First-principles data

compound	space group	case	method	remark	result
Hf2SSeTe2	Cm, No. 8	two-dimensional crystal, 1 ML	rev-vdW-DF2	doubtful	density of states N(E) averaged over approximately EF ± 0.2 eV 0.143 states/eV per atom
cubic Li3Bi	-	Ca on the Li site (Ca_Li) (next to 4 Bi and 4 Li), 1/24 substitution	DFT-PBEsol	-	lattice parameter a 6.766 Å; mean distance between the dopant and its 8 nearest neighbours 3.118 Å; per-atom volume change ΔV/V0 5.242 %